Calculated properties

crystal  space group  case  method  result
rhombohedral B2 Ga1 O6 Sc1  R-3, no. 148  -  HSE06 hybrid DFT  electronic part of the relative permittivity (ε_el) 3.39; index of refraction (n) 1.84; birefringence 0.081; below-bandgap Fresnel reflectance 0.088; electronic polarizability α_e 9.83 Å³ per formula unit
monoclinic Cl2 Hg1 O2 Pb2  C2/m, no. 12  evaluated at temperature T = 300 K  r2SCAN+rVV10  frequency ω at which the normalized cumulative κ_L reaches 50% 36 cm^-1; frequency ω at which the normalized cumulative κ_L reaches 90% 282 cm^-1